{"compound": "SrPd2Bi2", "space_group": "P2_1/m", "method": "r²SCAN+rVV10", "stiffness matrix element C46 [GPa]": -5.1}
{"compound": "ScTaNb4", "space_group": "P-1", "method": "r²SCAN", "stiffness matrix element C44 [GPa]": 37.8, "stiffness matrix element C55 [GPa]": 27.0, "stiffness matrix element C66 [GPa]": 28.0, "stiffness matrix element C14 [GPa]": 10.4, "stiffness matrix element C15 [GPa]": -5.2, "stiffness matrix element C16 [GPa]": 1.6}
{"compound": "Cr3Te2S2", "space_group": "C2/m", "method": "r²SCAN", "stiffness matrix element C46 [GPa]": -6.2}
{"compound": "V5Al2C3", "space_group": "R-3m", "method": "r²SCAN", "stiffness matrix element C11 [GPa]": 394, "stiffness matrix element C12 [GPa]": 84.2, "stiffness matrix element C13 [GPa]": 118, "stiffness matrix element C33 [GPa]": 366, "stiffness matrix element C44 [GPa]": 165, "stiffness matrix element C14 [GPa]": -1.4}
{"compound": "Ta6Mn5Fe", "space_group": "Immm", "method": "r²SCAN", "stiffness matrix element C11 [GPa]": 388, "stiffness matrix element C12 [GPa]": 141, "stiffness matrix element C13 [GPa]": 204, "stiffness matrix element C22 [GPa]": 464, "stiffness matrix element C23 [GPa]": 142, "stiffness matrix element C33 [GPa]": 389}
{"compound": "Mg2IrAu", "space_group": "P4/mmm", "method": "r²SCAN", "stiffness matrix element C11 [GPa]": 172, "stiffness matrix element C12 [GPa]": 111, "stiffness matrix element C13 [GPa]": 88.6, "stiffness matrix element C33 [GPa]": 199, "stiffness matrix element C44 [GPa]": 77.3, "stiffness matrix element C66 [GPa]": 94.2}
{"compound": "Ba3As4O", "space_group": "P2_1/c", "method": "r²SCAN+rVV10", "stiffness matrix element C11 [GPa]": 46.4, "stiffness matrix element C12 [GPa]": 22.1, "stiffness matrix element C13 [GPa]": 23.2, "stiffness matrix element C22 [GPa]": 51.8, "stiffness matrix element C23 [GPa]": 27.9, "stiffness matrix element C33 [GPa]": 64.1}
{"compound": "Y3Co2Sn4", "space_group": "C2/m", "method": "r²SCAN", "stiffness matrix element C44 [GPa]": 42.5, "stiffness matrix element C55 [GPa]": 32.8, "stiffness matrix element C66 [GPa]": 63.0, "stiffness matrix element C15 [GPa]": -0.3, "stiffness matrix element C25 [GPa]": 11.4, "stiffness matrix element C35 [GPa]": -13.4}
{"compound": "Ba3SnTa2O9", "space_group": "P-3m1", "method": "r²SCAN", "stiffness matrix element C11 [GPa]": 201, "stiffness matrix element C12 [GPa]": 80.5, "stiffness matrix element C13 [GPa]": 83.4, "stiffness matrix element C33 [GPa]": 146, "stiffness matrix element C44 [GPa]": 37.2, "stiffness matrix element C14 [GPa]": -3.8}
{"compound": "La4ZnSn3", "space_group": "Pmm2", "method": "r²SCAN", "stiffness matrix element C44 [GPa]": 26.2, "stiffness matrix element C55 [GPa]": 20.7, "stiffness matrix element C66 [GPa]": 57.1}
{"compound": "ScW2Mn9", "space_group": "C2", "method": "r²SCAN", "stiffness matrix element C11 [GPa]": 199, "stiffness matrix element C12 [GPa]": 55.7, "stiffness matrix element C13 [GPa]": 32.8, "stiffness matrix element C22 [GPa]": 185, "stiffness matrix element C23 [GPa]": 34.5, "stiffness matrix element C33 [GPa]": 187}
{"compound": "V2O5", "space_group": "P2_1/c", "method": "r²SCAN+rVV10", "stiffness matrix element C46 [GPa]": -4.0}
{"compound": "Y2AgZn7", "space_group": "P-4m2", "method": "r²SCAN", "stiffness matrix element C11 [GPa]": 102, "stiffness matrix element C12 [GPa]": 75.6, "stiffness matrix element C13 [GPa]": 74.1, "stiffness matrix element C33 [GPa]": 118, "stiffness matrix element C44 [GPa]": 40.8, "stiffness matrix element C66 [GPa]": 39.1}
{"compound": "Tl3CrS3", "space_group": "P2_1/m", "method": "r²SCAN+rVV10", "stiffness matrix element C11 [GPa]": 56.7, "stiffness matrix element C12 [GPa]": 31.5, "stiffness matrix element C13 [GPa]": 9.5, "stiffness matrix element C22 [GPa]": 83.1, "stiffness matrix element C23 [GPa]": 9.0, "stiffness matrix element C33 [GPa]": 73.6}
{"compound": "FeRh5Ga6", "space_group": "Immm", "method": "r²SCAN", "stiffness matrix element C11 [GPa]": 308, "stiffness matrix element C12 [GPa]": 150, "stiffness matrix element C13 [GPa]": 120, "stiffness matrix element C22 [GPa]": 301, "stiffness matrix element C23 [GPa]": 149, "stiffness matrix element C33 [GPa]": 300}
{"compound": "Ca2Ru2Rh3B4", "space_group": "Fmmm", "method": "r²SCAN", "stiffness matrix element C11 [GPa]": 302, "stiffness matrix element C12 [GPa]": 101, "stiffness matrix element C13 [GPa]": 80.4, "stiffness matrix element C22 [GPa]": 236, "stiffness matrix element C23 [GPa]": 114, "stiffness matrix element C33 [GPa]": 354}
{"compound": "Ba8SrCa2", "space_group": "C2/m", "method": "r²SCAN", "stiffness matrix element C11 [GPa]": 13.4, "stiffness matrix element C12 [GPa]": 8.6, "stiffness matrix element C13 [GPa]": 6.7, "stiffness matrix element C22 [GPa]": 15.1, "stiffness matrix element C23 [GPa]": 7.6, "stiffness matrix element C33 [GPa]": 13.6}
{"compound": "MnNbO4", "space_group": "C2/m", "method": "r²SCAN+U", "stiffness matrix element C11 [GPa]": 268, "stiffness matrix element C12 [GPa]": 137, "stiffness matrix element C13 [GPa]": 74.3, "stiffness matrix element C22 [GPa]": 276, "stiffness matrix element C23 [GPa]": 92.4, "stiffness matrix element C33 [GPa]": 197}
{"compound": "Ba3Pd3Sn", "space_group": "Cmcm", "method": "r²SCAN", "stiffness matrix element C11 [GPa]": 67.3, "stiffness matrix element C12 [GPa]": 37.5, "stiffness matrix element C13 [GPa]": 38.5, "stiffness matrix element C22 [GPa]": 55.1, "stiffness matrix element C23 [GPa]": 28.4, "stiffness matrix element C33 [GPa]": 60.2}
{"compound": "Zr3C2", "space_group": "Fddd", "method": "r²SCAN", "stiffness matrix element C11 [GPa]": 310, "stiffness matrix element C12 [GPa]": 98.6, "stiffness matrix element C13 [GPa]": 74.7, "stiffness matrix element C22 [GPa]": 296, "stiffness matrix element C23 [GPa]": 86.1, "stiffness matrix element C33 [GPa]": 334}
{"compound": "Zr2NiGe2", "space_group": "C2/m", "method": "r²SCAN", "stiffness matrix element C11 [GPa]": 264, "stiffness matrix element C12 [GPa]": 116, "stiffness matrix element C13 [GPa]": 72.3, "stiffness matrix element C22 [GPa]": 232, "stiffness matrix element C23 [GPa]": 113, "stiffness matrix element C33 [GPa]": 263}
{"compound": "Ba3CrO6", "space_group": "Cmc2_1", "method": "r²SCAN", "stiffness matrix element C44 [GPa]": 12.6, "stiffness matrix element C55 [GPa]": 15.8, "stiffness matrix element C66 [GPa]": 14.0}
{"compound": "CrCo2Ir", "space_group": "Cmcm", "method": "r²SCAN", "stiffness matrix element C44 [GPa]": 114, "stiffness matrix element C55 [GPa]": 99.3, "stiffness matrix element C66 [GPa]": 112}
{"compound": "ScNb3Fe8", "space_group": "R3m", "method": "r²SCAN", "stiffness matrix element C11 [GPa]": 289, "stiffness matrix element C12 [GPa]": 97.1, "stiffness matrix element C13 [GPa]": 85.9, "stiffness matrix element C33 [GPa]": 287, "stiffness matrix element C44 [GPa]": 86.8, "stiffness matrix element C14 [GPa]": -10.7}
{"compound": "KTlO", "space_group": "C2/m", "method": "r²SCAN", "stiffness matrix element C46 [GPa]": -2.7}
{"compound": "EuCdPb", "space_group": "P6_3mc", "method": "r²SCAN", "stiffness matrix element C11 [GPa]": 84.3, "stiffness matrix element C12 [GPa]": 37.4, "stiffness matrix element C13 [GPa]": 21.1, "stiffness matrix element C33 [GPa]": 57.4, "stiffness matrix element C44 [GPa]": 34.9}
{"compound": "filled skutterudite PrRu4P12", "method": "r²SCAN", "stiffness matrix element C11 [GPa]": 319, "stiffness matrix element C12 [GPa]": 102, "stiffness matrix element C44 [GPa]": 113}
{"compound": "SbBO4", "space_group": "I4_1/amd", "method": "r²SCAN", "stiffness matrix element C11 [GPa]": 468, "stiffness matrix element C12 [GPa]": 16.6, "stiffness matrix element C13 [GPa]": 171, "stiffness matrix element C33 [GPa]": 614, "stiffness matrix element C44 [GPa]": 143, "stiffness matrix element C66 [GPa]": 68.6}
{"compound": "Ca2(O2)F2", "space_group": "C2/m", "method": "r²SCAN", "stiffness matrix element C44 [GPa]": 57.7, "stiffness matrix element C55 [GPa]": 44.7, "stiffness matrix element C66 [GPa]": 43.8, "stiffness matrix element C15 [GPa]": 1.5, "stiffness matrix element C25 [GPa]": 1.6, "stiffness matrix element C35 [GPa]": 9.4}
{"compound": "SrCuMg(PO4)2", "space_group": "P-1", "method": "r²SCAN", "stiffness matrix element C45 [GPa]": 0.8, "stiffness matrix element C46 [GPa]": -0.5, "stiffness matrix element C56 [GPa]": 5.9}
{"compound": "TiVCo", "space_group": "Cmcm", "method": "r²SCAN", "stiffness matrix element C44 [GPa]": 69.3, "stiffness matrix element C55 [GPa]": 67.9, "stiffness matrix element C66 [GPa]": 78.5}
{"compound": "C16H14BN6Tl", "space_group": "P21", "method": "r²SCAN+rVV10", "stiffness matrix element C11 [GPa]": 16.8, "stiffness matrix element C12 [GPa]": 11.5, "stiffness matrix element C13 [GPa]": 13.4, "stiffness matrix element C22 [GPa]": 14.4, "stiffness matrix element C23 [GPa]": 11.3, "stiffness matrix element C33 [GPa]": 15.6}